We ran r2SCAN on YCo [P6₃/mmc, #194] and found that its ΔHf is -0.11 eV atom⁻¹.
When C₁₈H₂₂P₂O₄ [P1̄, #2] is calculated with LDA (remark: doubtful: it includes the strain energy of another functional's geometry), the ΔHf is -0.30 eV atom⁻¹.
We ran MS1 on Pd₆Te₅S [R32, #155] and found that its ΔHf is -0.37 eV atom⁻¹.
When Cd₂Sn₂Se₃Te [P4mm, #99] is calculated with LDA (remark: doubtful: it includes the strain energy of another functional's geometry), the ΔHf is -0.36 eV atom⁻¹.